Simulation summary

formula, system, theory, remark, result
oxygen vacancy in 1:1:1 amorphous In-Sn-Zn oxide (In:Sn:Zn cation ratio), "O site surrounded by 2 × In, 1 × Sn and 1 × Zn, average of 3 such sites", HSE06 hybrid DFT, a learned potential made the glass; not checked against measurements, "smallest single-jump barrier for the vacancy to move, charge +2 0.57 eV"
a-Ga₂O₃:Cl_i, site-averaged value, DD-PBE0, a learned potential made the glass; not checked against measurements; a lower hop is often missed; one hop doesn't show how mobile it is, smallest single-hop migration energy barrier for Cl at charge -1 1.84 eV
O-site Cl dopant in a-In₂O₃, site-averaged value, DD-PBE0, a learned potential made the glass; not checked against measurements; a lower hop is often missed; one hop doesn't show how mobile it is, smallest single-hop migration energy barrier for Cl at charge +1 1.11 eV
Cl occupying the oxygen site in amorphous 5:1:3 In-Ga-Zn oxide, site-averaged value, DD-PBE0, a learned potential made the glass; not checked against measurements; a lower hop is often missed; one hop doesn't show how mobile it is, smallest single-hop migration energy barrier for Cl at charge +1 1.26 eV